DD-PBE0 on HSE06 geometries gives Co incorporated on the Ga sublattice (Co<sub>Ga</sub>) in beta-gallium oxide (defect charge +1, S = 1/2, Ga position (6 × O, d<sub>avg</sub> = 2.00 Å), ~Cs point symmetry) a total net spin on cobalt atoms of 1.09 electrons, a total net spin on gallium atoms of 0.01 electrons and a total net spin on oxygen atoms of -0.10 electrons. r²SCAN on HSE06 geometries gives the Ge-Co pair (Ge<sub>Si</sub>–Co<sub>i</sub>) in silicon (charge +1, spin 1, about C2v symmetry) a total net spin on cobalt atoms of 1.65 electrons, a total net spin on germanium atoms of -0.01 electrons and a total net spin on silicon atoms of 0.36 electrons. HSE06 hybrid DFT predicts that Co on Hf's site in monoclinic HfO2 in P21/c (charge 0, spin 5/2, about C1 symmetry) (remark: a lower, rearranged state exists) has a total net spin on cobalt atoms of 3.20 electrons, a total net spin on hafnium atoms of -0.01 electrons and a total net spin on oxygen atoms of 1.80 electrons. HSE06 hybrid DFT predicts that Co incorporated on the Ga sublattice (Co<sub>Ga</sub>) in gallium nitride (spin-3/2 defect with charge -1 in a roughly C_3v configuration) has a total net spin on cobalt atoms of 2.67 electrons, a total net spin on gallium atoms of 0.05 electrons and a total net spin on nitrogen atoms of 0.28 electrons. PBEsol on HSE06 geometries gives Co incorporated on the Zn sublattice (Co<sub>Zn</sub>) in zinc oxide (q = +1, S = 2, approx. Cs point group) (remark: not a gapped ground state in this method) a total net spin on cobalt atoms of 2.86 electrons, a total net spin on oxygen atoms of 1.00 electrons and a total net spin on zinc atoms of 0.14 electrons.